We ran DFT-r2SCAN on an Y3PtAg2(10-12) slab (No. 164) and found that its γ_surf is 1.08 J/m².
We ran r2SCAN+rVV10 on a TlAuBr4(111) slab (No. 15) and found that its γ_surf is 0.17 J/m².
When an Ir32PtIn15B32(20-1) slab (No. 12) is calculated with DFT-r2SCAN, the γ_surf is 1.81 J/m².
When an Y3TlN(211) slab (No. 221) is calculated with DFT-r2SCAN, the γ_surf is 1.39 J/m².
We ran DFT-r2SCAN on the (10-11) surface of Fe2Co2Ge (R-3m) and found that its γ_surf is 2.18 J/m².
We ran r2SCAN+rVV10 on a CsAlO2(111) slab (No. 227) and found that its γ_surf is 1.14 J/m².
When a LaNi3B(010) slab (No. 74) (non-spin-polarized) is calculated with r2SCAN+rVV10, the γ_surf is 1.98 J/m².
When a NdIn3Al8Sb12(101) slab (No. 1) is calculated with DFT-r2SCAN, the γ_surf is 0.53 J/m².
When the (203) surface of MgHf2N3 (Pnma) is calculated with DFT-r2SCAN, the γ_surf is 1.53 J/m².
When the (201) surface of SrIn2S4 (Pnma) is calculated with r2SCAN+rVV10, the γ_surf is 0.79 J/m².
We ran DFT-r2SCAN on the (111) surface of Mg3MnNi2 (Fd-3m) and found that its γ_surf is 1.18 J/m².
We ran DFT-r2SCAN on a Sr2TmTaO6(001) slab (No. 14) and found that its γ_surf is 1.25 J/m².